Calculated properties

Compound; Space group; Case; Theory; Remark; Result
corundum (Al2O3); -; magnesium-carbon pair (Mg_Al–C_O), charge state -1, total spin 1, approximate point group C1; DD-PBE0 on HSE06 geometries; -; "sum of Al atomic spin populations 0.14 electrons; sum of C atomic spin populations 1.49 electrons; sum of Mg atomic spin populations 0.06 electrons; sum of O atomic spin populations 0.32 electrons"
clean (111) surface of rhodium; -; band of the antisymmetric C-H stretch of CH3 bonded to two Rh (one mode per cell) at the reacting site after the step AlMe3 → AlMe2* + Me*, cell area 1.0 nm²; rev-vdW-DF2; "such values missed their lab check in r2SCAN+rVV10; the product may have lower forms"; harmonic vibrational wavenumber ν̃ 2982 cm-1
wurtzite GaN; -; lithium-aluminum pair (Li_Ga–Al_Ga), net spin moment: 2 μB for charge 0, 1 μB for charge -1; HISS; -; "mass-weighted structural difference ΔQ = (Σ m_i ΔR_i²)^½ between charge states 0 and -1 1.92 amu^½ Å; maximum atomic displacement between charge states 0 and -1 0.19 angstrom"
fluorite CaF2; -; fluorine-oxygen pair (F_i–O_F), charge 0, atom: Ca with 7 F at 2.29 to 2.34 Å and 1 O at 2.67 Å, 2.7 Å from the defect; r2SCAN ΔSCF; "such values missed their lab check, which had only other elements; the ground state's spin is unsure"; "Ca 2p core-level shift (CLS) referenced to the ideal bulk crystal 0.22 eV; Ca 2p BE shift due to initial-state effects, relative to the perfect lattice 0.26 eV; ΔE_B(Ca 2p) due to final-state effects (vs. the pristine host) -0.04 eV"
a-InGaZnO (In:Ga:Zn = 3:2:1); -; "O atom (bonded to 1 In, 1 Ga and 1 Zn; 3.86 Å from the defect) at interstitial H (charge -1; as a hydroxyl; nearest metals Ga at 2.3 Å, Ga at 2.6 Å, Zn at 2.6 Å, Ga at 2.7 Å and In at 2.9 Å)"; r²SCAN; "not checked against measurements; a learned potential made the glass; it may ionize in a larger cell; metals trap two of the electrons, and in HSE06 such forms are almost never as stable as charge +1; without the cell's charged background, about 0.2 eV higher per unit of positive charge; with the core hole its sign may differ"; "O 1s binding energy shift in the initial-state approximation, relative to the O mean in the pristine film -0.06 eV; initial-state ΔBE(O 1s) vs. the same atom without the defect 0.14 eV"
adsorbate-free β-Ga2O3(010); -; "N atom (bonded to 2 C and Hf, and to Ga of the surface; N-C 1.49 to 1.50 Å, N-Hf 2.22 Å, N-surface Ga 2.02 Å) of intact adsorbed Hf(NMe2)4, adsorbed at a surface density of 0.73 × 10¹⁴ per cm²"; r2SCAN on r2SCAN+rVV10 geometries; "the surface is metastable, as it has a lower form; partly dissociated, with a bond stretched by over 18%; a bond of the surface opens"; "Bader charge on N in the ground state -1.26 e; atoms-in-molecules (AIM) charge on N with the core vacancy present and its charge counted -1.19 e; core-hole-induced increase in the adsorbate's Bader electron count (overestimates CT) 0.28"
clean (110) surface of molybdenum; -; "band of the up-and-down vibration of H bonded to three Mo (mixed with the in-plane vibration of H bonded to three Mo; one mode per cell) at the reacting site after the step AlHMe2 → AlMe2* + H*, cell area 1.1 nm²"; GGA-PBEsol; "such values missed their lab check in r2SCAN+rVV10; the product may have lower forms"; harmonic vibrational wavenumber ν̃ 1241 cm-1
amorphous Ga-Zn-O with Ga:Zn = 1:5; -; "Zn atom (bonded to 4 O; 3.12 Å from the defect) at an O vacancy (charge 0; the missing O was bonded to 1 Ga and 3 Zn; nearest metals Ga at 1.5 Å, Zn at 1.6 Å, Zn at 2.7 Å, Zn at 2.8 Å and Zn at 3.1 Å)"; r²SCAN; "such values missed their lab check; a learned potential made the glass"; "⁶⁷Zn NQCC (C_Q) 18.8 MHz; η (EFG) 0.83"
gas-phase ion-pair formation e⁻ + MnEt(CO)5 → MnEt(CO)4⁻ (rearranged) + CO⁺ + e⁻; -; -; B2GP-PLYP-D3(BJ)//ωB97X-D3(BJ); not checked against measurements; thermochemical threshold E_th(0 K) 13.13 eV
self-trapped holes (a peroxide at charge +2) in amorphous InGaZnO4 (cooled at 270 K/ps); -; localized on atoms a few Å from an O site at the valence-band maximum, starting O–Zn distances 1.94, 1.99 and 2.00 Å and O–In distance 2.22 Å, Fermi level set to the CBM, relative to the unperturbed film; HSE06 (relaxed in HSE06); "a learned potential made the glass; not checked against measurements, and a related check on crystals missed; one site in one model"; energy of formation for charge state +2 2.63 eV
diamond cubic Si; Fd-3m, no. 227; rhodium in an interstitial position, charge +1, spin 1, about Td symmetry, nucleus: Si with 4 Si at 2.35 to 2.36 Å, 4.54 Å from the atom with the most spin, mean of 12 alike; r2SCAN on HSE06 geometries; the isotropic part lacks core polarization; "²⁹Si isotropic hyperfine coupling constant -7.29 MHz; ²⁹Si anisotropic hyperfine parameter b (with A∥ = a + 2b) -1.50 MHz"
3C-GaP; -; magnesium-cadmium pair (Mg_Ga–Cd_Ga), charge -1, spin 1/2, about Cs symmetry, nucleus: P with 3 Ga at 2.33 to 2.35 Å and 1 Mg at 2.48 Å, 3.89 Å from the atom with the most spin; DD-PBE0 on HSE06 geometries; -; integrated spin magnetization in the atom's Voronoi volume 0.074 electrons
a-InGaZnO (In:Ga:Zn = 2:1:3); -; "O atom (bonded to 4 Zn; 3.24 Å from the defect) at an O vacancy (charge 0; the missing O was bonded to 2 In and 1 Zn; nearest metals In at 1.7 Å, In at 2.2 Å, Zn at 2.4 Å, In at 3.0 Å and In at 3.1 Å)"; r²SCAN; "not checked against measurements; a learned potential made the glass; with the core hole its sign may differ"; "O 1s binding energy shift in the initial-state approximation, relative to the O mean in the pristine film -0.09 eV; initial-state ΔBE(O 1s) vs. the same atom without the defect 0.17 eV"
gaseous V(SH)4; -; name: tetrakis(sulfanyl)vanadium; G0W0@ωB97X-D3(BJ)//ωB97X-D3(BJ); not checked against measurements; "binding energy of occupied level 1, counted from the highest, with levels of like energy grouped 9.2 eV; binding energy of occupied level 2, counted from the highest, with levels of like energy grouped 9.7 eV; binding energy of occupied level 3, counted from the highest, with levels of like energy grouped 10.6 eV; binding energy of occupied level 4, counted from the highest, with levels of like energy grouped 10.7 eV; binding energy of occupied level 5, counted from the highest, with levels of like energy grouped 10.8 eV; binding energy of occupied level 6, counted from the highest, with levels of like energy grouped 10.9 eV"
Al/Ru-terminated RuAl(110) with adsorbed CH2CCHC; -; -; RPBE//rev-vdW-DF2; the same calculation in rev-vdW-DF2 missed its lab check; formation energy relative to CH4(g) and H2(g) 5.57 eV
chlorinated monoclinic HfO2(-111), with 2.3 terminal Cl and 6.9 bridging Cl per nm²; -; C atom (bonded to H and 2 O) of intact adsorbed HCOOH, coverage 0.76 per nm²; HSE06 ΔSCF on r2SCAN+rVV10 geometries; "its lab check passed, but had no case like this; less sure, as electrons probably drifted into a level that the hole pulls down"; binding energy E_b of the carbon 1s level with respect to the vacuum level of the surface without adsorbates (calibrated to one measured line) 295.70 eV
Al(CH3CH(CH3)O)(CH3)I(g) + HI(g) → Al(CH3CH(CH3)O)I2(g) + CH4(g); -; -; transition-state theory with Eckart tunneling on ωB97M-V//ωB97X-D3(BJ); this method missed its lab check on rates; "base-10 logarithm of the high-pressure-limit probability of reaction per collision at 100 °C -9.6; base-10 logarithm of the high-pressure-limit probability of reaction per collision at 200 °C -8.6; base-10 logarithm of the high-pressure-limit probability of reaction per collision at 300 °C -7.9; base-10 logarithm of the high-pressure-limit probability of reaction per collision at 400 °C -7.4"
α-cristobalite SiO2(101) with 4.9 single silanols per nm²; -; band of the C-H stretch of CH bonded to two C and Hf (5 modes per cell) at the reacting site before the step O-Hf(C5H5)(NMe2)(OH)* + H2O → O-Hf(C5H5)(OH)2* + HNMe2 (earlier: HfCp(NMe2)3 binds at O-H and loses NMe2 as HNMe2, then H2O replaces the grafted group's NMe2 with OH, releasing HNMe2), 1.6 nm² cell; GGA-PBEsol; "not checked against measurements; rough, from few k-points"; infrared band strength per cell, summed over the two in-plane axes 8.8 km/mol
rutile O2Ti; -; osmium atom occupying a titanium lattice site, charge +1, spin 3/2, about D2h symmetry, nucleus: Ti with 6 O at 1.89 to 2.01 Å, 3.02 Å from the atom with the most spin, mean of 2 alike; HSE06; hardly checked against measurements for such a metal; "principal titanium-47 hyperfine parameter closest to zero -2.93 MHz; ⁴⁷Ti principal hyperfine coupling constant (intermediate in magnitude) -3.34 MHz; largest-magnitude principal value of the ⁴⁷Ti hyperfine tensor -4.24 MHz; core contribution to A_iso(⁴⁷Ti) 0.04 MHz"
surface-fluorinated monoclinic HfO2(-111) (F coverage: 18.3 atoms/nm²); -; "reaction Hf(acnac)* + 3 F* → Hf vacancy + HfF3(acnac)(g) (acnac = 4-iminopent-2-en-2-olate) at a top Hf atom (originally bonded to 6 F; already out on the surface, 6.3 Å from its lattice site), reconstructed surface, 1.31 nm² cell"; RPBE//r2SCAN+rVV10; "not checked against measurements; the surface has many rebuilt forms, and lower ones may exist; the surface is metastable, as it has a lower form"; etch product desorption energy 0.09 eV
rhombohedral Bi2Se3; R-3m; interstitial Au; r2SCAN+rVV10; -; Bader charge on Au for defect charge state q = +1 -0.04 e
the reaction CH3OH* → CH3* + OH* on Ir(111) precovered with 7.8 Cl per nm²; -; 1.03 nm² cell; r2SCAN+rVV10//rev-vdW-DF2; "not checked against measurements; the layer rearranges into a higher form than its reference, and a lower one may exist; the search may have missed a lower arrangement of the layer"; ΔE of reaction with adsorbates at infinite separation 0.70 eV
H2O(ads) → OH(ads) + H(ads) over O-precovered (13.4 per nm²) Ru/Si-terminated RuSi(110) of the CsCl type; -; surface cell area 0.97 nm²; harmonic transition-state theory on rev-vdW-DF2; "this method missed its lab check on clean surfaces' barriers; the surface itself rearranges; the layer has a lower arrangement that the search missed; the layer rearranges into a higher form than its reference, and a lower one may exist; may include a further rebuilding of the surface"; "lg(k_fwd/s⁻¹) at 200 °C 2.3; lg(k_fwd/s⁻¹) at 300 °C 4.2; lg(k_fwd/s⁻¹) at 400 °C 5.4"
(0001) surface of β-Si3N4 bearing 6.0 NH2 and 6.0 NH per square nanometer; -; band of the scissor of NH2 bonded to Si (5 modes per cell) at the reacting site before the step Ru(dmbd)(CO)3 → Ru(dmbd)(CO)2* + CO (dmbd = 2,3-dimethylbutadiene), cell area 1.5 nm²; GGA-PBEsol; not checked against measurements; IR band intensity per simulation cell (electric field along the surface normal) 150 km/mol
vacant O site near the interface of the HfO2/SiO2 stack on the (110) face of Si; -; 0.1 Å into the amorphous HfO2 from interface 2, the first interface of SiO2 with HfO2, total charge +1, reaction: H in the O vacancy → the vacancy + H on a nearby anion; r2SCAN + harmonic transition-state theory; "one path at one site in one model; an end point may not be fully relaxed; the path dips below its end; only H's modes are counted; no tunnelling; not checked against measurements"; "KIE (k_H/k_D) of the reverse reaction at 125 °C 4.1; KIE (k_H/k_D) of the reverse reaction at 400 °C 2.4"
Si0.5Ge0.5(100)-(2×1):H surface with one H bonded to each dimer atom; -; recoil ejection of H from the surface, 25° off-normal (outward) kick at a random open azimuth on the outermost H atom, surface bond count 1 (H-Ge), 1.22 nm² surface cell at 0 K; r2SCAN molecular dynamics; not checked against measurements; "estimated outward kinetic energy E_k retained by the hydrogen atom after ejection by a recoil of 3.461 eV 0.08 eV; estimated outward kinetic energy E_k retained by the hydrogen atom after ejection by a recoil of 3.726 eV 0.28 eV; estimated outward kinetic energy E_k retained by the hydrogen atom after ejection by a recoil of 5.228 eV 1.49 eV"
interstitial hydrogen in amorphous indium–gallium–tin–zinc oxide, In:Ga:Sn:Zn = 2:1:1:2; -; mean value over samples; HSE06 (relaxed in HSE06); "a learned potential made the glass; the activation energy is too high, to judge by measurements on In-Ga-Zn oxides"; effective long-range hopping barrier with the deepest site as energy zero, charge +1 1.38 eV
gas-phase conversion of BBr2OH to BBr(OH)2 via protonolysis by H2O with release of HBr; -; -; CCSD(T)//ωB97X-D3(BJ); "the same calculation in ωB97M-V missed its lab check on activation energies; its basis overbinds saddles with such heavy atoms, so the barrier is probably too low"; 298 K activation enthalpy for the singlet channel measured from the separated-reactant asymptote 35.8 kJ/mol
Ni3Si; Pm-3m; Bi migration by the vacancy mechanism, starting from Bi on Ni's site and a vacancy of Ni, whose lowest pair has Bi moved to Si's site; PBEsol on r2SCAN geometries; "not checked against measurements; an upper bound; activation energies built on it missed their lab check"; "barrier to long-range 3D migration 2.34 eV; highest transition-state energy among the impurity hops, referenced to the ground-state impurity–vacancy complex 1.36 eV"
Si–O bond cleavage in Si(OH)3-OSiH3 (a cluster model of SiO2) by H3PO4 in aqueous solution; -; 1 M etchant, 6 more waters treated explicitly, associative channel, distinct from the lowest-lying path found; r2SCAN-D4/SMD//B3LYP-D4; this method missed its lab check; overall free-energy barrier ΔG‡ (25 °C, largest climb from the reactants or any earlier minimum) 65.6 kJ/mol
a-InGaZnO (In:Ga:Zn = 1:3:2); -; "Ga atom (bonded to 4 O; to 5 O without the defect; 2.43 Å from the defect) at an O vacancy (charge +2; the missing O was bonded to 1 In, 2 Ga and 1 Zn; nearest metals In at 2.0 Å, Ga at 2.3 Å, Zn at 2.4 Å, Ga at 2.4 Å and In at 2.7 Å)"; r²SCAN; "not checked against measurements; a learned potential made the glass; includes a lasting rearrangement of the glass; without the cell's charged background, about 0.2 eV higher per unit of positive charge; with the core hole its sign may differ"; "Ga 1s binding energy shift in the initial-state approximation, relative to the Ga mean in the pristine film 0.20 eV; initial-state ΔBE(Ga 1s) vs. the same atom without the defect 0.26 eV"
a-InGaZnO (In:Ga:Zn = 3:1:1); -; "O atom (bonded to 1 In, 2 Ga and 1 Zn; 2.80 Å from the defect) at an O vacancy (charge 0; the missing O was bonded to 2 In, 1 Ga and 1 Zn; nearest metals Ga at 1.4 Å, In at 2.0 Å, In at 2.2 Å, Zn at 2.6 Å and Ga at 3.2 Å)"; r²SCAN; "such values missed their lab check; a learned potential made the glass; it may ionize in a larger cell"; "C_Q (e²qQ/h) of ¹⁷O -3.97 MHz; η (EFG) 0.80"